First-principles data

A Hf atom (bonded to 6 O at 1.95 to 2.59 Å; 4.6 Å from the defect's centre; 1.7 Å into the amorphous HfO2 from the interface) at interstitial H (charge +1; 1.7 Å into the amorphous SiO2 from the interface) in a stack of amorphous HfO2 on amorphous SiO2 was studied in HSE06 ΔSCF (remark: atoms' shifts narrowly missed their lab check; one small model of the interface; the frozen core made Hf's shifts 21% too large in test molecules), where its core-level Hf 4f binding-energy shift (relative to the same atom without the defect) equals 0.32 eV.